Calculated properties

| Compound | Space group | Functional | Volume [Å³ per atom] |
|---|---|---|---|
| Fe4CrLu2Ca3C10 | Amm2, No. 38 | DFT-PBEsol | 11.9 |
| Ni3Hf | P6_3/mmc, No. 194 | DFT-r2SCAN | 12.6 |
| GaFeMg | Pmma, No. 51 | DFT-r2SCAN | 15.5 |
| La2NiO5 | P21/c | r²SCAN+U | 13.0 |